DFT results

Q: What does vdW-DF-C09 give for trigonal CdMgO₆Zn₄ (space group P3) ((0001) in-plane biaxial strain of -1.5%)?
A: The theoretical VBM–CBM gap is 0.95 eV.

Q: What does HISS give for Ag5Tl3 (space group C2/m)?
A: The theoretical VBM–CBM gap is 0.00 eV.

Task: estimate the WC result for cubic Co₃Pt (space group Pm-3m).
Answer: magnetic moment 1.38 μB per atom

Task: estimate the TPSS result for cubic Co₄ReTi (space group F-43m).
Answer: magnetic moment 0.97 μB per atom

Q: What does rSCAN give for BaAuAgGe2 (space group I-4m2) (remark: doubtful: it includes the strain energy of another functional's geometry)?
A: The E_form is -0.43 eV per atom.

Task: estimate the PBEsol result for tetragonal Fe₅Ga (space group P4/mmm) (same cell size and shape as Fe₅Si) (remark: doubtful: it relaxed to a cell whose proportions differ from the given one's by over 8%).
Answer: theoretical VBM–CBM gap 0.00 eV

Task: estimate the HSE06 result for PtN2 (space group Pa-3).
Answer: volume per atom 9.1 Å3/atom

Task: estimate the r2SCAN+D4 result for NaBaLaBr6 (space group P3) (-1% biaxial strain in the (0001) plane).
Answer: theoretical VBM–CBM gap 3.63 eV